Simulation summary

Q: What does TASK on r2SCAN geometries give for β-Ga2O3:Ta (C2/m) with [Ta] = 1.6×10²¹ cm⁻³ (4.17% of the Ga sites) (neutral impurity under periodic boundary conditions, site surrounded by 6 O, cell held at the undoped r2SCAN lattice, without spin-orbit coupling) (remark: not checked against measurements; dopant states pin the Fermi level, so the carrier count is an estimate)?
A: The calculated mean energy of the majority-spin Ta d level in the gap (above the valence band edge) is 4.00 eV, the calculated bottom of the majority-spin Ta d level in the gap (above the valence band edge) is 3.93 eV, the calculated top of the majority-spin Ta d level in the gap (above the valence band edge) is 4.05 eV, the filling of the majority-spin Ta d level in the gap is 100 % and the share on Ta of the majority-spin Ta d level in the gap is 78 %.

Q: What does r2SCAN+rVV10 give for the band of the Si-O stretch of OH bonded to Si (mixed with the motion of the slab's own bonds; 2 modes per cell) at the reacting site after the step Hf-O-H* + SiCl4 → Hf-O-SiCl3* + HCl (earlier: HfCl4 binds at O-H and loses Cl as HCl, then H2O replaces the grafted group's Cl with OH, releasing HCl (three times)) on Q³ α-cristobalite SiO2(101) surface (4.9 SiOH nm⁻²) (in-plane cell area of 1.6 nm²) (remark: not checked against measurements; the product may have lower forms)?
A: The out-of-plane IR intensity per cell is 81 km/mol.

Q: What does r²SCAN give for an O atom (of a hydroxyl; neighbours In at 2.17 Å (which has 5 O), In at 2.20 Å (6 O), In at 2.31 Å (6 O); H at 0.971 Å; 0.97 Å from the defect) at interstitial H (charge -1; as a hydroxyl; nearest metals In at 2.5 Å, In at 2.6 Å, In at 2.8 Å, In at 2.8 Å and Zn at 3.4 Å) in a-InGaZnO (In:Ga:Zn = 10:1:1) (remark: not checked against measurements; a learned potential made the glass; it may ionize in a larger cell; metals trap two of the electrons, and in HSE06 such forms are almost never as stable as charge +1; without the cell's charged background, about 0.2 eV higher per unit of positive charge; with the core hole its sign may differ)?
A: The initial-state chemical shift of the O 1s binding energy from its mean in the defect-free film is 1.17 eV and the ΔE_B(O 1s, initial state) with respect to the same site in the defect-free cell is 1.02 eV.

Task: estimate the r2SCAN+rVV10 result for the etch step *AlCl2 + *Cl → AlCl3(g) (the Al is an adatom, and takes Cl from the terrace) on (110) surface of RuAl with 6.0 terrace Cl per nm² (surface area of 1.00 nm² per cell) (remark: not checked against measurements; its electronic state is in doubt; r2SCAN+rVV10's magnetism here may be an artefact).
Answer: reaction energy including product desorption 2.46 eV, E_rxn to the adsorbed product state 0.22 eV, desorption energy (E_des) of the gas-phase product 2.24 eV, reaction energy to the adsorbed product in its lowest form found 0.14 eV and desorption energy of the gaseous product from its lowest adsorbed form found 2.32 eV

Task: estimate the r²SCAN result for magnesium at the coincidence-lattice interface of rhodium (111) with the oxygen-terminated (0001) face of α-quartz SiO2 (solute coverage 1 atom per 0.81 nm², 13:4 coincidence cell, 13.9° rotation, SiO2 strained -1.5% and -1.5%) (remark: this method missed its lab check; an idealized interface, with no sites tried inside the SiO2; a lower, rearranged form isn't counted; the host has moments that may be an artifact; the fracture surfaces are metastable; the bare oxygen-rich face may have a lower form).
Answer: change in ideal work of separation per segregant atom, Rice-Wang thermodynamic model, segregant on the Rh fracture surface (negative if embrittling) 1.08 eV and change in work of separation per unit area (solute on the Rh fracture surface) 0.21 J/m2

Q: What does r2SCAN+rVV10 give for the reaction O-MoF5* + H2O → O-MoF4(OH)* + HF (co-reactant's ligand exchange; following O-H* + MoF6 → O-MoF5* + HF; the grafted Mo is bonded to two O of the surface) on hydroxylated HfO2 (monoclinic) (-111), 2.3 terminal + 2.3 bridging OH/nm^2 (A = 1.31 nm² per surface cell) (remark: the reference surface relaxed to a lower form)?
A: The ΔZPE‡ (transition state minus adsorbed state) is -0.05 eV, the zero-point vibrational energy (ZPVE) correction to the TS energy, relative to the separated reactants is 0.06 eV, the zero-point energy correction to the adsorption energy before reaction is 0.11 eV and the zero-point energy correction to the reaction energy from the separated reactants to the separated products is -0.01 eV.

Task: estimate the B3LYP-D4/C-PCM result for the second intermediate in the aqueous cleavage of the Si-H bond of SiH(SiH3)2-H (a cluster model of silicon) by OH⁻ (4 further explicit waters, etchant at 1 mol/L, associative path; at this point: with the bond broken and a new group on the center).
Answer: length of the Si–H bond to the leaving group 3.323 Å, length of the new Si-O bond 1.659 Å and angle of the new bond relative to the bond to the leaving group 40 degrees

Q: What does optB86b-vdW give for an antiparallel bilayer of GaSe-type AlS on H-MoTe2 sliding from AbA BaaB to AbA CbbC stacking (anion positions in capital letters, lowest plane first, strained to remove the lattice mismatch) (remark: not checked against measurements)?
A: The a is 3.540 Å, the change in electrostatic potential difference across the slab (vacuum above minus vacuum below) is 42.9 mV and the switchable 2D polarization (half the absolute change in out-of-plane dipole moment per unit area) is 0.190 pC/m.

Q: What does r²SCAN give for an In atom (with a share of the trapped electrons; neighbours O at 2.10, 2.11 and 2.16 Å; nearest metal Zn at 2.65 Å; 2.86 Å from the defect) at interstitial H (charge -1; as a hydroxyl; nearest metals In at 2.6 Å, In at 2.8 Å, Zn at 2.8 Å, In at 2.9 Å and Zn at 3.0 Å) in a-InGaZnO (In:Ga:Zn = 4:2:3) (remark: a learned potential made the glass; it may ionize in a larger cell; metals trap two of the electrons, and in HSE06 such forms are almost never as stable as charge +1)?
A: The additional s electron count in the atom's sphere compared with its defect-free value is 0.17.

Task: estimate the rev-vdW-DF2 result for the reaction Al(N(CH3)2)(acac)* → Al(N(CH3)2)* + acac* on Al-terminated θ-CuAl2(001) (acac: acetylacetonate) (remark: this method puts whole depositions too far uphill; the surface itself rearranges).
Answer: energy change of the surface reaction, each species adsorbed on its own 0.33 eV

Task: estimate the scalar-relativistic PBE0 result for a pair of neutral Fe and Rb atoms in vacuum (lowest-lying state found, measured from the free-atom dissociation limit) (remark: not checked against measurements).
Answer: E_int at R = 2 Å 1.789 eV, E_int at R = 2.2 Å 0.731 eV, E_int at R = 2.4 Å 0.144 eV and E_int at R = 2.6 Å -0.191 eV

Q: What does BEEF-vdW on rescaled rev-vdW-DF2 geometries give for atomic P on the Al/Rh-terminated RhAl(110) surface (1.3 P atoms/nm², most stable site) (remark: the same calculation in rev-vdW-DF2 missed its lab check on pure metals)?
A: The E_ad of P with μ_P = E(PH3) − (3/2) E(H2) (gas-phase molecules, negative if exothermic) is -0.71 eV.

Q: What does HSE06 on r2SCAN geometries give for an O atom (bonded to 3 In at 2.09 to 2.13 Å) in a-InGaZnO (In:Ga:Zn = 5:1:6) (melt-quench model no. 3, without defects) (remark: such values missed their lab check; a learned potential made the glass)?
A: The ¹⁷O NMR quadrupolar coupling parameter C_Q is 2.99 MHz.

Task: estimate the DD-RSH-CAM result for interstitial Cl in 4H-SiC (P63mc) (remark: a lower state may be missing; a charge may not be stable; this method missed its lab check).
Answer: (+1/0) charge transition level above the VBM 2.92 eV, (+1/0) charge transition level below the CBM 0.42 eV, (0/-1) charge transition level above the VBM 3.01 eV and (0/-1) charge transition level below the CBM 0.32 eV

Task: estimate the HSE06 result for Si substituting for C close to the interface of SiO2 with the polar 4H-SiC surfaces (site bound to 4 Si in 4H-SiC, 3.8 Å from interface 1, where its (0001) silicon face meets SiO2) (remark: one site in one model; this method missed its lab check).
Answer: E_opt(+1 → 0) above E_V of 4H-SiC 0.64 eV, relaxation energy after the vertical transition from charge +1 to 0 0.39 eV, E_opt(0 → +1) above E_V of 4H-SiC -0.05 eV, relaxation energy after the vertical transition from charge 0 to +1 0.30 eV and ΔQ (+1/0) 0.9 amu^½ Å

Q: What does r2SCAN ΔSCF on r2SCAN+rVV10 geometries give for a surface Al atom (bonded to F and 3 O, and to Cl of the adsorbate; 1.6 Å below the adsorbate-free surface's top heavy atom) beside intact adsorbed AlMe2Cl on F-terminated amorphous Al2O3 (7.2 F nm⁻²) (θ = 0.90 nm⁻²) (remark: its lab check passed, but had no case like this; one small patch, and a learned potential made the glass; the surface is metastable, as it has a lower form; its calibration, in a metal, may not carry over; a bond of the surface opens)?
A: The Al 2p3/2 BE (vs. E_vac of the adsorbate-free surface, one-point calibration to experiment) is 81.79 eV.